DFT results

| Compound | Symmetry | Case | Functional | Result |
|---|---|---|---|---|
| tetragonal Mg2ZnCdS3Se | P4/mmm, #123 | - | DFT-r2SCAN | density of states N(E) averaged over approximately EF ± 0.4 eV 0.064 states/eV per atom; polycrystalline shear modulus in the Voigt-Reuss-Hill approximation 47.11 GPa; E_Hill 118.3 GPa; c11 140.1 GPa; c12 50.73 GPa; c13 50.83 GPa |
| trigonal BaSr2Ca4 | P3m1, #156 | neutral Ba antisite on the Ca site (Ba_Ca) (next to 3 Ba, 6 Ca and 3 Sr), 28 atoms per supercell | DFT-HSE06 | density of states N(E) averaged over approximately EF ± 0.4 eV 1.050 states/eV per atom |
| tetragonal MgAg6Al | P4/mmm, #123 | neutral Mg antisite on the Al site (Mg_Al), 32 atoms per supercell | DFT-r2SCAN | density of states N(E) averaged over approximately EF ± 0.4 eV 0.273 states/eV per atom |
| 6R-TaS2 | - | I substitutional on S (I_S) (site 1 of 4), 25% I substitution | DFT-HSE06 | density of states N(E) averaged over approximately EF ± 0.4 eV 0.427 states/eV per atom |